a mean-field microkinetic model on r2SCAN+rVV10//rev-vdW-DF2 (worse than guessing on published processes) run on thermal ALD of CoSi2 on Si-terminated CoSi2(111) from Co(tmeda)Cl2, then Si3H8, doses: 10 Pa for 2 s then 100 Pa for 10 s, with 5 s purges, tmeda: tetramethylethylenediamine (remark: this model missed its lab check; growth from the precursor alone may be false; the precursor already loosens a ligand as it lands; the model has no sink for the precursor's carbon, so any that stays limits growth; some by-products' volatility is assumed; saturation is unsure, as dense layers rebuild the surface; self-limited growth) finished: net Co deposition per ALD cycle at 300 °C = 0.76 atoms/nm², net Si deposition per ALD cycle at 300 °C = 1.5 atoms/nm²